First-principles data

| Crystal | Space group | Functional | Result | lab value |
|---|---|---|---|---|
| bct Sn | I4/mmm | DFT (r2SCAN) | N(E_F) 0.51 per eV per atom | - |
| K₂SrCeTe₄ | P2/m | r2SCAN+rVV10 shifted to the HSE06 gap | calculated absorption threshold measured from the band-gap energy 0.45 eV; direct absorption onset at α = 10 μm⁻¹ 1.94 eV; α_dir(589 nm) 24 per μm; photovoltaic efficiency limit of a 0.5 μm film from direct optical transitions 20.4 % | - |
| ZrAg₂Au | I4̄m2 | DFT (r2SCAN) | mean atoms-in-molecules (AIM) charge on Zr 1.73 e; mean atoms-in-molecules (AIM) charge on Ag -0.34 e; mean atoms-in-molecules (AIM) charge on Au -1.06 e | - |
| PdCuAg₁₄ | Amm2 | DFT (r2SCAN) | volume per atom 16.8 Å³/atom | - |
| NaMgF₃ | Pm3̄m | DFT (r2SCAN) | G 48.4 GPa; tensile modulus 121 GPa; Poisson ratio (ν) 0.25; mass per unit volume 2.95 g cm⁻³; hydrostatic bulk modulus 79.2 GPa; universal elastic anisotropy (A_U) 0.31 | NaMgF3 (neighborite, Pnma): density 3.03 g/cm³ (measured specific gravity); NaMgF3 (orthorhombic perovskite): shear modulus 46.7 GPa (298 K, isotropic average); NaMgF3 (perovskite, Pnma): bulk modulus 75.7 GPa (298 K, adiabatic, Voigt-Reuss-Hill average) |
| AgSc₂S₄ | Fd3̄m | DFT (r2SCAN) | EFG asymmetry (S) 0.00; absolute value of the nuclear quadrupole coupling constant of sulfur 8.03 MHz; S NQR frequency ν_NQR (highest line) 4.01 MHz | - |
| Ni5RhZn4 | P4/mmm | DFT (r2SCAN) | distance between the nearest nickel and zinc atoms 2.49 Å; distance between the nearest nickel and rhodium atoms 2.57 Å | - |
| Rb₃Ac₃PuO₈ | R3̄m | DFT (r2SCAN) | effective mass of holes in the a–b plane 3.1 m0; m*_h,∥c 43 m0 | - |